First-principles data

transition-state theory on HSE06-D3(BJ)//r2SCAN+rVV10 with a CCSD(T) cluster correction gives the etch step (*O)3SiF + HF(g) + HF(g) → (*O)2SiF2 + *OH + HF(g) (HF breaking the Si-O back bond, with a second HF as the proton's relay; once the site has reacted with 1 HF) on adsorbate-free α-quartz SiO$_{2}$(0001) terminated by siloxane bridges (lateral cell size: 1.44 nm²) (remark: r2SCAN+rVV10 missed its lab check on barriers) a log10 of the rate constant of crossing the barrier in s⁻¹ (from the adsorbed state, 25 °C) of -4.4, a log10 of the rate constant of crossing the barrier in s⁻¹ (from the adsorbed state, 250 °C) of 2.2 and a log10 of the rate constant of crossing the barrier in s⁻¹ (from the adsorbed state, 600 °C) of 5.6.